Compound	Case	Method	Minimum H-Si internuclear distance [Å]	Minimum H-Ti internuclear distance [Å]	Bader charge on the hydrogen solute [e]	Segregation-induced normal expansion of the grain boundary, relative to the undecorated boundary [Å]
interstitially H-doped (113) twin boundary of C54-TiSi₂	2.79 solute atoms nm⁻², cell setting with a shortest and c longest	r²SCAN	1.81	1.84	-0.61	0.03